Calculated properties

When Os substituting for Zr in m-zirconia (charge -3, spin 1/2, about C1 symmetry, nucleus: Zr with 7 O at 2.05 to 2.36 Å, 3.65 Å from the atom with the most spin) is calculated with r²SCAN on HSE06 geometries (remark: hardly checked against measurements for such a metal; this charge is never the stable one; the isotropic part lacks core polarization; in a test radical the isotropic part was over 25% off the all-electron value), the axial ⁹¹Zr hyperfine coupling b (A∥ = a + 2b) is -0.69 MHz.